Crystal & Space group & Case & Method & Isotropic ¹⁷O HFCC [MHz] & ¹⁷O dipolar hyperfine coupling T (A∥ = a$_{iso}$ + 2T) [MHz] & Nuclear quadrupole coupling constant of ¹⁷O [MHz] & Integrated spin magnetization in the atom's Voronoi volume [electrons] \\
\hline
monoclinic HfO2 & P21/c & Ag on Hf's site, charge 0, spin 1/2, about C1 symmetry, nucleus: O with 3 Hf at 2.06 to 2.16 Å and 1 O at 2.36 Å, 2.36 Å from the atom with the most spin & DD-PBE0 on HSE06 geometries & -33.5 & -31.2 & -2.49 & 0.185 \\